[r2SCAN] La₂Rh₄PdGe₃ in P4̄m2, No. 115: width of hyperbolic range = 0.00 eV, mean interband ε2 from 800 to 2500 nm = 39